Computed values

r²SCAN+rVV10 predicts that Fm-3m Pt(111) on Pnma SrCaSn(001) (remark: this method failed a lab check: work of separation) has a work of separation of 2.85 J/m². r²SCAN+rVV10 predicts that a trigonal CaO₂H₂(0001)/tetragonal HgI₂(001) junction has a work of separation of 0.183 J/m², a shortest distance across of 2.82 Å and an interface dipole of -0.198 eV. r²SCAN+rVV10 predicts that a hexagonal Co(0001)/rhombohedral InF₃(0001) junction (remark: this method failed a lab check: work of separation) has a work of separation of 0.833 J/m². r²SCAN+rVV10 gives Pm-3m CsBr(100) on Fd-3m Ge(100) a work of separation of 0.487 J/m², a shortest distance across of 2.53 Å and an interface dipole of -0.407 eV.